{"compound": "rhombohedral TiSi3O8", "space_group": "R-3m, no. 166", "system": "R-3m order with 38% unlike pairs", "method": "rigid-ion Morse (force field)", "energy relative to the R3m ordering with 50% unlike pairs [meV/atom]": -1.904}